gas-phase formation of SnI4 and HCl from SnClI3 and HI by protonolysis | transition-state theory with Eckart tunneling on r2SCAN-D4//ωB97X-D3(BJ) (remark: the same calculation in ωB97M-V missed its lab check on rates) | log10 k at 100 °C (high-pressure limit, k in cm³ molecule⁻¹ s⁻¹): -22.5 | log10 k at 200 °C (high-pressure limit, k in cm³ molecule⁻¹ s⁻¹): -20.6 | log10 k at 300 °C (high-pressure limit, k in cm³ molecule⁻¹ s⁻¹): -19.3 | log10 k at 400 °C (high-pressure limit, k in cm³ molecule⁻¹ s⁻¹): -18.4